Within rSCAN, AgCl (silver monochloride) (No. 186) (remark: doubtful: it includes the strain energy of another functional's geometry) is found to have a total energy with respect to the NaCl-type structure of 51.27 meV per atom.

Within PBEsol, Cs2AgScCl6 (No. 164) is found to have an electron effective mass of 1.53 m_0.

Within LDA, Pd3AlPb2Br2 (Imm2) (remark: doubtful: the k-mesh, or the interpolation on it, may be too coarse) is found to have a DOS near E_F (about ±0.2 eV) of 0.352 states/eV per atom.

Li4Mn5Sn3O16 (No. 8) was studied in PBE+U, where its magnetization M equals 0.68 Bohr magnetons per atom.